Simulation summary

CsNdS2 (space group #194) ((0001) biaxial strain, ε = +3%) was studied in PBEsol+SOC, where its computed band gap equals 0.0 eV.
Ta8In (space group #139) was studied in PBEsol, where its computed band gap equals 0.0 eV.
Within HSE06, LuAgCuZn3 (space group #38) is found to have a computed band gap of 0.0 eV.
Within HISS, ScZrRhCu (space group F-43m) is found to have a computed band gap of 0.0 eV.
Within HSE06, TiNbCu4Al2 (space group #25) is found to have a computed band gap of 0.0 eV.
Within PBEsol, ZrAu2In (space group #47) is found to have a computed band gap of 0.0 eV.
VBiO5 (space group C2/c) (+1.5% biaxial strain in the (001) plane, other dimensions held) was studied in HSE06, where its computed band gap equals 2.1 eV.
Li2YScS4 (space group #10) was studied in BLYP, where its computed band gap equals 1.8 eV.
Within TPSS, V2Al (space group #139) is found to have a computed band gap of 0.0 eV.
Within vdW-DF2, KAgH2F4 (space group #97) is found to have a computed band gap of 2.7 eV.
Within HSE06, Mg4Te3O (space group #215) is found to have a computed band gap of 0.9 eV.
TaRhZn2 (space group #99) was studied in vdW-DF2, where its computed band gap equals 0.0 eV.
Mo2IrSi3 (space group #123) was studied in rev-vdW-DF2, where its computed band gap equals 0.0 eV.
ordered In0.5Ga0.5YN2 (space group #160) (under uniaxial strain of +1.2% in the [11-20] direction) was studied in PBEsol, where its computed band gap equals 0.8 eV.
HfNb2Ti3N6 (space group P312) was studied in HSE06, where its computed band gap equals 0.0 eV.
Within LDA, RuIr (space group #187) is found to have a computed band gap of 0.0 eV.
CaHgO2 (space group #166) (under uniaxial strain of +3% in the [11-20] direction) was studied in HSE06, where its computed band gap equals 3.8 eV.
MgC2 (space group #136) ((001) biaxial strain, ε = -0.5%) was studied in TASK, where its computed band gap equals 3.1 eV.
Lu3AgGa2 (space group #123) was studied in PBEsol, where its computed band gap equals 0.0 eV.
Within M05-2X, ordered Ga0.5Al0.5P0.5Sb0.5 (space group #24) is found to have a computed band gap of 2.9 eV.
FeSi2 (space group Fm-3m) (-0.5% biaxial strain in the (111) plane) was studied in PBEsol, where its computed band gap equals 0.0 eV. In the lab, unstrained FeSi2 (β, orthorhombic, Cmce) shows a band gap of 0.87 eV (298 K, direct).
Within MS0, AgSc2AsSe2 (space group I-4m2) is found to have a computed band gap of 1.2 eV.
Sc2Te3 (space group #15) (pressure: 4 GPa) was studied in PBEsol, where its computed band gap equals 0.0 eV.
Within LDA, B6Sb5P (space group #157) (+3% shear, axes [11-20] and [0001]) is found to have a computed band gap of 0.8 eV.